{"compound": "wurtzite AlN", "space_group": "P63mc", "system": "Be on Al's site next to Zr on Al's site, charge +1, spin 1/2, about C1 symmetry, nucleus: Al with 4 N at 1.87 to 1.90 Å, 1.89 Å from the atom with the most spin, the lower in isotropic coupling's size of 2 such", "method": "HSE06", "remark": "the isotropic part lacks core polarization", "isotropic ²⁷Al HFCC [MHz]": -27.4, "axial part b of the aluminum-27 hyperfine interaction (A∥ = A_iso + 2b) [MHz]": 1.06}